Computed values

We ran DFT (r2SCAN) on Ta3VIr4 (P2/m) and found that its average Bader charge of Ta is 1.35 e, its average Bader charge of V is 1.08 e and its average Bader charge of Ir is -1.29 e.

We ran DFT (r2SCAN) on Sc4PTe2S (P2/m, #10) (remark: metallic, and in good metals electrons carry most of the heat) and found that its ratio of bulk to shear moduli (K/G) is 1.51, its longitudinal acoustic velocity is 5.72 km s⁻¹, its shear sound velocity is 3.39 km s⁻¹, its mean sound speed is 3.76 km s⁻¹, its Debye temperature TD is 401 K and its lower limit of lattice thermal conductivity is 0.90 W/m-K.

We ran DFT (r2SCAN) on La2Pt3ZnGa4 (P-4m2, #115) and found that its imaginary part of the dielectric constant due to interband transitions at 3 eV is 7.3 and its imaginary part of the dielectric constant due to interband transitions at 5 eV is 8.2.

We ran r2SCAN+rVV10 on La2YSnN (P4/mmm) and found that its λ_dip (reflectance) is 670 nm and its reflectance R(λ_dip) is 35 %.

When C12H14O4S3 (P-1) is calculated with r2SCAN+rVV10, the hull distance is 204 meV per atom, the cohesive energy (E_coh) is 4.66 eV per atom and the volumetric mass density is 1.63 g/cm3.

We ran DFT (r2SCAN) on Mg3HgO4 (Pmn2_1, #31) and found that its electron band mass is 0.34 mₑ.

When NiPd2Te2 (Ibam, #72) is calculated with DFT (r2SCAN), the partial DOS of Ni 3d states at EF per eV and Ni atom is 0.64, the partial DOS of Pd 4d states at EF per eV and Pd atom is 0.35, the partial DOS of Te 5s states at EF per eV and Te atom is 0.038 and the partial DOS of Te 5p states at EF per eV and Te atom is 0.51.

When NbVSb4 (Cm) is calculated with DFT (r2SCAN), the average volume per atom is 21.9 Å3/atom.

When Mg3Ni4Ga (I4/mmm, #139) is calculated with DFT (r2SCAN), the CIELAB lightness L* is 77, the CIE 1976 a* coordinate is 4, the CIELAB b* (+ yellow, − blue) is 10 and the CIELAB chroma C* is 11.

When La2PdCu3 (Fmmm) is calculated with DFT (r2SCAN), the electronic DOS at the Fermi energy is 0.74 per eV per atom.

When TlAgCoBr4 (I-4, #82) is calculated with r2SCAN+U+rVV10 shifted to the HSE06 gap, the optical absorption edge at 1 μm⁻¹ (direct transitions only) is 3.32 eV, the calculated blueshift of the absorption onset from the bandgap is 0.19 eV, the optical absorption edge at 10 μm⁻¹ (direct transitions only) is 4.84 eV, the direct absorption coefficient at 589 nm is 0.00 per μm and the ideal solar cell efficiency for a 0.5 μm thick absorber with direct absorption only is 2.0 %.

We ran DFT (r2SCAN) on Ta5Nb7 (Cmmm) and found that its bulk modulus B is 187 GPa.

When Tm6RuO12 (R-3) is calculated with DFT (r2SCAN), the average volume per atom is 12.7 Å3/atom.

We ran DFT (r2SCAN) on ScMnAl5 (P4/mmm, #123) and found that its 3d orbital population per Sc atom (occupied states) is 2.2, its scandium 3d band centre (filled states only, Fermi level at zero) is -2.07 eV, its 3d orbital population per Mn atom (occupied states) is 6.0, its manganese 3d band centre (filled states only, Fermi level at zero) is -2.05 eV, its 3p orbital population per Al atom (occupied states) is 2.2 and its aluminum 3p band centre (filled states only, Fermi level at zero) is -3.38 eV.

We ran hybrid DFT (HSE06) on BaCrP2O7 (P-1, #2) and found that its magnitude of the largest Cr magnetic moment within atomic spheres is 3.14 Bohr magnetons.

When CoHfCl6 (C2/c, #15) is calculated with hybrid DFT (HSE06), the calculated smallest direct band-gap energy Eg,dir is 4.36 eV and the calculated band gap in the presence of spin-orbit coupling is 4.32 eV.

When W6MoCr (Cmmm, #65) is calculated with DFT (r2SCAN), the reflectance at 450 nm is 56 %, the reflectance at 550 nm is 56 %, the reflectance at 633 nm is 55 % and the reflectance at 650 nm is 56 %.

When C20H14F4I2N4O2 (P-1, #2) is calculated with r2SCAN+rVV10, the shortest H–N bond length is 1.02 Å, the shortest C–H bond length is 1.08 Å, the shortest C–O bond length is 1.23 Å, the shortest C–N bond length is 1.33 Å, the shortest C–F bond length is 1.34 Å and the first-neighbor distance r(C–C) is 1.39 Å.

When CsScSe2 (R-3m, #166) is calculated with r2SCAN+rVV10, the electron band mass is 0.57 mₑ.

When Rb2Ni(SO4)2·6H2O (P2_1/c, #14) is calculated with r2SCAN+U, the μ_0M_s is 0.069 T.

When Y2AlGe6 (C2/m, #12) is calculated with DFT (r2SCAN), the 4d orbital population per Y atom (occupied states) is 2.1, the yttrium 4d band centre (filled states only, Fermi level at zero) is -3.02 eV, the 3p orbital population per Al atom (occupied states) is 2.0, the aluminum 3p band centre (filled states only, Fermi level at zero) is -5.35 eV, the 4s orbital population per Ge atom (occupied states) is 1.3 and the germanium 4s band centre (filled states only, Fermi level at zero) is -9.05 eV.

When K3TlCo2F9 (P-3m1, #164) is calculated with hybrid DFT (HSE06), the calculated Eg is 0.98 eV.

When chloroaniline (P2_1/c, #14) is calculated with r2SCAN+rVV10, the Vzz(N) is -9.63 ×10²¹ V/m², the EFG asymmetry parameter η at the N site is 0.30, the modulus of the nitrogen nuclear quadrupole coupling e²Qq/h is 4.76 MHz, the position of the highest-frequency peak in the nitrogen NQR spectrum is 3.93 MHz, the Vzz(Cl) is 34.5 ×10²¹ V/m² and the EFG asymmetry parameter η at the Cl site is 0.02.

When Ba5Sr4Mg (P4/mmm, #123) is calculated with DFT (r2SCAN), the d(log moment)/d(log volume) is -0.18 and the hydrostatic bulk modulus is 10.7 GPa.